| Crystal | Space group | Case | Method | Remark | Surface energy [J/m²] |
|---|---|---|---|---|---|
| NiAs-type BaO(11-20) slab | P6_3/mmc, hexagonal | 11.2 Å thin film | r²SCAN+rVV10 | - | 0.82 |
| TiTa2NbMo4(11-20) slab | R-3m, rhombohedral | 4.5 Å thin film | DFT-HSE06 | doubtful: it includes the strain energy of another functional's geometry | 2.84 |